CaZr4Zn5 (P4/mmm), (1 0 1) face, slab thickness = 6.6 Å by GAM => E_vac − E_F 3.48 eV
Co2Ni3 (I4/mmm), (1 1 0) face, slab thickness = 3.4 Å by EAM (force field) => γ_surf 2.88 J/m²
WRh (Pmma) by PET-MAD-S 1.6 (machine-learned potential) => average volume per atom 14.6 Å^3/atom
Cu4GaP10 (R3m) by DFT-LDA => D(E) averaged from about 0.4 eV below to about 0.4 eV above E_F 0.335 states/eV per atom
Sn2PbSi3C4Ge2 (P1) by WC => D(E) averaged from about 0.4 eV below to about 0.4 eV above E_F 0.203 states/eV per atom
MoCo2Al (Fm-3m), neutral Al-on-Co antisite (Al_{Co}), 32 atoms per supercell by DFT (PBEsol) => mean outward displacement of first-shell atoms from the defect site 0.071 angstrom, largest displacement of a host atom 0.082 angstrom
Sc3RhGa3Si2 (P-62m) by DFT (PBEsol) => elastic tensor component C33 209.2 GPa, elastic tensor component C44 99.10 GPa, Poisson's ratio ν_H in the Hill approximation 0.234, polycrystalline longitudinal sound velocity 6.269 km s⁻¹, shear sound speed (polycrystalline) 3.697 km s⁻¹, Debye temperature Θ_D from the average sound velocity 479.7 K
LuAlO3 (Imma), Cd substituting for Al, 1 in 8 by HSE06 hybrid DFT => theoretical largest energy gap near the Fermi level 4.832 eV, theoretical electronic gap between occupied and empty levels 0.675 eV, M_tot per cell 1 μB, largest atomic spin magnetic moment 0.167 μB